Calculated properties

According to PBEsol, Ca₂TaO₄ (Cmce) has a formation energy of -2.89 eV/atom.
At the PBE level, CaAuNiP₂ (I4̄m2) (remark: doubtful: it includes the strain energy of another functional's geometry) shows a formation energy of -0.52 eV/atom.
According to SevenNet-l3i5 (machine-learned potential), ordered SrHf₀.₅Zr₀.₅O₃ (Fm3̄m) has a formation energy of -3.28 eV/atom.
At the SCAN level, Zr3CrN4 (Pm-3m) (remark: doubtful: it includes the strain energy of another functional's geometry) shows a formation energy of -1.70 eV/atom.
At the SevenNet-0 (machine-learned potential) level, Zr₂TiO₆ (P3̄m1) shows a formation energy of -3.15 eV/atom.
According to PBE, ordered Sc₀.₈In₀.₂N (R3̄m) has a formation energy of -1.45 eV/atom.
At the r²SCAN+D3(BJ) level, ordered In₀.₅Ga₀.₅Sb₀.₅As₁.₅ (P3m1) (remark: doubtful: it includes the strain energy of another functional's geometry) shows a formation energy of -0.04 eV/atom.
According to vdW-DF, YAlO₃ (yttrium orthoaluminate) (R3m) (remark: doubtful: it includes the strain energy of another functional's geometry) has a formation energy of -2.95 eV/atom. As measured, YAlO3 (perovskite, Pnma) has a formation enthalpy of -3.7589 eV/atom (298 K).
At the PBE level, Ho2Cr15Ga2B3 (R-3m) shows a formation energy of 0.01 eV/atom.
According to PET-OMat-S (machine-learned potential), GeSi4C5 (P3m1) has a formation energy of -0.12 eV/atom.
According to PET-MAD-S 1.6 (machine-learned potential), Ca₂AsF (R3̄m) has a formation energy of -2.21 eV/atom.
According to PET-OMat-S (machine-learned potential), Hf3Nb3C2N4 (C2/m) has a formation energy of -1.22 eV/atom.